At the transition-state theory on rev-vdW-DF2//r2SCAN+rVV10 (no better than guessing on published processes) level, the initial uptake of MoCl5 after the inhibitor aniline (100 Pa; a layer with a one-molecule gap in each cell wherever it stays) on bare TiN(100) versus amorphous SiO2 with 4.1 OH per nm² (precursor at 10 Pa) (remark: this method missed its lab check on sticking probabilities; first steps on ideal surfaces, not a film's selectivity; one patch of a glass that a learned potential made; the slab has a lower form; this approach missed its lab check on selectivity; uptake on SiO2 may be too low; uptake on TiN(100) is rough) shows a log10 of the uptake rate on TiN(100) over that on SiO2 at 250 °C of 2.0, a log10 of the uptake rate on TiN(100) over that on SiO2 at 400 °C of 2.3 and a log10 of the uptake rate on TiN(100) over that on SiO2 at 550 °C of 2.1.